Calculated properties

1. reaction Mo((CH3)3CNH)((CH3)3CN)(NH)* → Mo((CH3)3CNH2)((CH3)3CN)N* on Mo/N-terminated β-Mo2N(001): rev-vdW-DF2 N–H distance in the transition state, breaking bond 1.37 Å, d$_{TS}$(N-H), forming bond 1.34 Å, magnitude of the imaginary frequency at the transition state in the rigid-slab approximation 1478 1/cm, net Bader charge of the adsorbate at the transition state -1.01 e, ZPVE correction to the forward barrier height -0.12 eV
2. the reaction Ta(NH3)F2* → Ta(NH2)F2* + H* on N-terminated ε-TaN(10-11): rev-vdW-DF2 N–H distance in the transition state, breaking bond 1.36 Å, magnitude of the imaginary frequency at the transition state in the rigid-slab approximation 1349 1/cm, net Bader charge of the adsorbate at the transition state 0.51 e, ZPVE correction to the forward barrier height -0.16 eV
3. CH$_2$NH* dissociation to CH$_2$N* + H* at the (111) surface of molybdenum: rev-vdW-DF2 N–H distance in the transition state, breaking bond 1.45 Å, magnitude of the imaginary frequency at the transition state in the rigid-slab approximation 1307 1/cm, net Bader charge of the adsorbate at the transition state -1.03 e, ZPVE correction to the forward barrier height -0.19 eV